Task: estimate the LDA result for Al2NP [P3m1].
Answer: lowest zone-center optical phonon frequency (negative if imaginary) 144.3 cm⁻¹

Q: What does PET-OMat-S (machine-learned potential) give for Co6MoSi6 [P6/mmm]?
A: The lowest zone-center optical phonon frequency (negative if imaginary) is -73.78 cm⁻¹.

Task: estimate the MACE-MPA-0 (machine-learned potential) result for AsBrCd2 [P3m1].
Answer: lowest zone-center optical phonon frequency (negative if imaginary) 39.59 cm⁻¹

Task: estimate the PET-MAD-S 1.6 (machine-learned potential) result for Mo5Nb [Cmmm].
Answer: lowest zone-center optical phonon frequency (negative if imaginary) 68.67 cm⁻¹

Q: What does PBE give for CuGaSSe [P3m1]?
A: The lowest zone-center optical phonon frequency (negative if imaginary) is 51.32 cm⁻¹.

Q: What does LDA give for GaInSeTe [P3m1]?
A: The lowest zone-center optical phonon frequency (negative if imaginary) is 18.25 cm⁻¹.

Q: What does PET-OMat-S+D3(BJ) (machine-learned potential) give for MoSeTe [P6_3mc]?
A: The lowest zone-center optical phonon frequency (negative if imaginary) is 28.15 cm⁻¹.

Task: estimate the vdW-DF-cx result for BiSbBr6 [C2].
Answer: lowest zone-center optical phonon frequency (negative if imaginary) 35.32 cm⁻¹

Task: estimate the SevenNet-0 (machine-learned potential) result for Ga5PAs2Sb2 [R3m].
Answer: lowest zone-center optical phonon frequency (negative if imaginary) 26.42 cm⁻¹

Task: estimate the PET-OMat-S (machine-learned potential) result for Co2FeNi2 [I4/mmm].
Answer: lowest zone-center optical phonon frequency (negative if imaginary) 104.5 cm⁻¹

Task: estimate the PET-OMat-S+D3(BJ) (machine-learned potential) result for InSbSTe2 [R3m].
Answer: lowest zone-center optical phonon frequency (negative if imaginary) 47.51 cm⁻¹

Q: What does SevenNet-l3i5 (machine-learned potential) give for YNbO4 (yttrium niobate) [P2_1]?
A: The lowest zone-center optical phonon frequency (negative if imaginary) is 79.54 cm⁻¹.